First-principles data

V(C5H7O2)(H2O)4²⁺ (aq), octahedral, triplet, ligand bound by 2 carbonyl O; ligand, in any protonation state: acetylacetonate / ωB97M-V/SMD//B3LYP-D4 with no outer waters / V partial atomic charge (IAO): 1.51 e / intrinsic atomic orbital charge on the acetylacetonate ligand: -0.30 e / mean IAO partial charge on the H₂O ligands: 0.20 e / q_IAO(most positive H): 0.450 e / integrated spin density on V: 1.98